{"formula": "the reaction NH3* + Cl* → NH2* + HCl* on Mo/Si-terminated tetragonal MoSi2(110)", "xc": "rev-vdW-DF2", "remark": "not checked against measurements", "reaction energy for separately adsorbed reactants and products [eV]": 1.25}
{"formula": "bare TiN(100)", "case": "reaction [C2H2N3]* + MoO2Cl2 → Cl* + [C2H2N3]MoO2Cl* at a full inhibitor layer of 1,2,4-triazole (bound by triazole → C2H2N3* + ½ H2; 5.6 per nm²), less one molecule per cell,, 1.78 nm² cell", "xc": "r2SCAN+rVV10", "remark": "not checked against measurements; in the adsorbed product the ligand only bridges to the surface", "ΔEr for forming the adsorbed products from the non-interacting reactants [eV]": -2.61}
{"formula": "Cu(111) (clean surface)", "case": "reaction HfCl4 → HfCl3* + Cl*, 0.88 nm² cell", "xc": "RPBE//r2SCAN+rVV10", "remark": "not checked against measurements", "ΔEr for forming the adsorbed products from the non-interacting reactants [eV]": 0.69}
{"formula": "the reaction SiH2N(C(CH3)(NCH3))(CH3)* → SiHN(C(CH3)(NCH3))(CH3)* + H* on Ir(111)", "xc": "optB88-vdW//rev-vdW-DF2", "remark": "not checked against measurements", "reaction energy for separately adsorbed reactants and products [eV]": -0.79}
{"formula": "amorphous Si3N4 with 4.3 NH2 and 4.3 NH per nm²", "case": "reaction N-H* + EtI → N-C2H5* + HI (EtI = iodoethane), 1.16 nm² cell", "xc": "rev-vdW-DF2//r2SCAN+rVV10", "remark": "not checked against measurements; its edge-sharing tetrahedra may be unusually reactive; one patch of a glass that a learned potential made; the slab has a lower form", "overall reaction energy, separated reactants to separated products [eV]": 0.22}
{"formula": "the reaction ring-C6* → chain-C6* on Si-terminated Mo3Si(110)", "case": "chain-C6: a chain of bare carbon atoms, ring-C6: a ring of bare carbon atoms", "xc": "RPBE//rev-vdW-DF2", "remark": "not checked against measurements", "reaction energy for separately adsorbed reactants and products [eV]": -0.70}
{"formula": "clean Si(001)-2x1 with its in-plane lattice constant changed by +1.5%", "case": "reaction P (second layer) + Si (top layer) → P (top layer) + Si (second layer) (direct exchange between the top two layers; the two bonded atoms swap places directly, with no adatom or vacancy to help), 2.44 nm² cell", "xc": "rev-vdW-DF2//r2SCAN+rVV10", "remark": "not checked against measurements; a bare dimer is flat rather than buckled in some state; on this stretched face a flat dimer may be lower", "reaction energy, E(products) − E(reactants) [eV]": -0.57}
{"formula": "reaction Ru(dmbd)* → Ru* + dmbd* on Ru(10-15)", "case": "dmbd: 2,3-dimethylbutadiene", "xc": "RPBE//rev-vdW-DF2", "remark": "this method puts whole depositions too far uphill", "reaction energy for separately adsorbed reactants and products [eV]": -0.29}
{"formula": "glassy Ta₂O₅", "case": "reaction Ta-O + H2 → Ta-H + H-O of one molecule with one Ta-O bond, at one 2.02 Å bond picked as typical, with the attacked Ta bonded to 6 O, and the leaving O to 2 Ta at an angle of 167° to the bond", "xc": "PBE0-D3(BJ) on r2SCAN+rVV10 geometries", "remark": "the same calculation in r2SCAN+rVV10 missed its lab check on reaction energies; a learned potential made the glass; other bonds change too; the search is unsure in glasses with a metal; reducing the cations instead may be far more favourable; the attacked bond doesn't fully break", "reaction energy ΔE referenced to the isolated molecule and the bare glass, negative if favorable [eV]": 1.23}
{"formula": "amorphous InGaZnO4 with 6.9 OH per nm²", "case": "reaction HfCl4 → HfCl3* + Cl* at a full inhibitor layer of butanethiol (bound by BuSH + OH* → C4H9S* + H2O; 5.2 per nm²), less one molecule per cell,, 1.16 nm² cell", "xc": "HSE06-D3(BJ)//r2SCAN+rVV10", "remark": "not checked against measurements; one patch of a glass that a learned potential made; the slab has a lower form", "ΔEr for forming the adsorbed products from the non-interacting reactants [eV]": -2.13}
{"formula": "cyclo[C(CH₂CH₃)(SiH₃)CHCHCHCH]* → cyclo[C(CH₂CH₃)(SiH₂)CHCHCHCH]* + H* on the Si-terminated (111) surface of NiSi₂", "xc": "RPBE//rev-vdW-DF2", "remark": "not checked against measurements", "reaction energy for separately adsorbed reactants and products [eV]": -0.63}
{"formula": "bare W(110)", "case": "reaction Mo(NMe2)4 → Mo(NMe2)3* + NMe2* (Mo(NMe2)4 = tetrakis(dimethylamido)molybdenum) at a full inhibitor layer of butanethiol (bound by BuSH → C4H9* + S* + ½ H2; 2.7 per nm²), less one molecule per cell,, 1.48 nm² cell", "xc": "r2SCAN+rVV10", "remark": "not checked against measurements; the inhibitors move aside, over an unknown barrier", "ΔEr for forming the adsorbed products from the non-interacting reactants [eV]": -2.18}